Simulation summary

Formula, Symmetry, System, Method, Remark, Result
MgSn3O4, -, "neutral vacancy on the Mg sublattice in a sheet, 32-atom cell", r²SCAN, doubtful, electron affinity 4.62 eV
Sn2Te3, R-3m, -, LDA, -, computed energy gap 0.00 eV
A15 Cr3Ge, -, "substitutional Cu impurity at the Ge site, 1 in 8", HISS, -, DOS near EF (about ±0.4 eV) 0.529 states/eV per atom
ordered Sc2Si0.5Ge1.5O7, R-3m, -, r²SCAN, -, harmonic mean of the directional hole effective masses 1.727 m0; median optical transition energy 8.883 eV
Zr4ZnO2, P2_1/m, "neutral vacancy on the Zr sublattice (16-fold site), 28-atom cell", HSEsol, -, DOS near EF (about ±0.4 eV) 0.361 states/eV per atom
ordered Mg0.25Zn0.75O, Pmc2_1, "substitutional P impurity at the O site (site 3 of 4), 1 in 16", PBEsol, doubtful, total spin magnetic moment of the cell 0.125 μB; largest single-site spin moment (m_max) 0.038 μB
LiFeAl2O6, C2/m, "(010) surface, 4.2 Å film", HSE06, not the ground state, specific surface energy 1.58 J m⁻²
ordered Hg0.5Zn0.5O, R-3m, "(11-20) facet, 9.6 Å film", HSE06, -, ionization potential (IP) 6.41 eV
MgSnZn2O4, Cm, "neutral vacancy on the Zn sublattice (site 2 of 2), 32-atom cell, from the pure elements", HSE06, doubtful: it includes the strain energy of another functional's geometry, formation energy 0.51 eV
YbRh2, Fd-3m, -, r²SCAN+SOC, 4f moments left out, DOS near EF (about ±0.4 eV) 0.888 states/eV per atom; largest single-site spin moment (m_max) 0.108 μB; max. abs. orbital moment on a single atom 0.020 μB
ordered ZrPtTeS0.5Se2.5, Pm, -, HSE06, doubtful: it includes the strain energy of another functional's geometry, mixing energy relative to Zr2Pt2S3Se5 and Zr2Pt2Te3Se5 in the Pm structure 30.82 meV atom⁻¹
zircon-type LuVO4, -, "(100) facet, 7.0 Å film", HSE06, -, ionization potential (IP) 8.48 eV
CaPd2Au4, I4/mmm, -, r²SCAN, -, a-axis length 6.927 Å; lattice parameter c 5.405 Å
Cu3AsSe4, P-43m, "substitutional Si impurity at the As site, 1 in 8", r²SCAN, -, substitution energy E_sub -1.28 eV
Mo2S2SeTe, R3m, "neutral Te-on-Se antisite, 24-atom cell", optB88-vdW, -, computed widest band gap in the vicinity of the Fermi level 0.566 eV; computed E_LUMO − E_HOMO 0.566 eV
ordered In0.125Ga0.25Al0.625N, C222, "neutral Al-on-Ga antisite defect, 32-atom cell", r²SCAN, -, strong-absorption edge at α = 10 × 10⁴ cm⁻¹ 4.378 eV; R(589 nm) 14.66 %; n at 589 nm 2.241; extinction coefficient κ (λ = 589 nm) 0.000; n at 193 nm 2.880; extinction coefficient κ (λ = 193 nm) 0.818
ZrSe3, P21/m, "Li substituting for Se (site 2 of 3), 1 in 24", vdW-DF-C09, doubtful: it includes the strain energy of another functional's geometry, substitution energy E_sub -1.47 eV
Pd6SnTe2, P-62m, "(10-10) facet, 19.3 Å film", LDA, -, DOS near EF (about ±0.2 eV) 0.451 states/eV per atom
La3Pt2CuIn3, P-62m, "(10-10) surface, 6.7 Å film", r²SCAN, -, specific surface energy 1.16 J m⁻²
MnFeNi2, R3m, "(11-20) surface, 4.9 Å film", r²SCAN, doubtful, specific surface energy 2.08 J m⁻²
MgYSn2, I-42m, "neutral Y-on-Mg antisite defect, 32-atom cell", BLYP, -, DOS near EF (about ±0.4 eV) 0.319 states/eV per atom
CoNi3Cu4, R3m, "(11-20) facet, 4.9 Å film", PBEsol, -, DOS near EF (about ±0.2 eV) 1.200 states/eV per atom; spin polarisation near the Fermi level -65.92 %; largest single-site spin moment (m_max) 1.837 μB
SrCoSi, P4/nmm, "neutral vacancy on the Sr sublattice, 24-atom cell", r²SCAN, -, "avg. 1NN radial relaxation around the defect (+ outward, − inward) -0.003 Å; max. displacement of host atoms 0.040 Å"
VGaO3, P6_3/mmc, "substitutional Ti impurity at the Ga site, 1 in 8", r²SCAN+rVV10, -, total spin magnetic moment of the cell 17 μB; largest single-site spin moment (m_max) 1.824 μB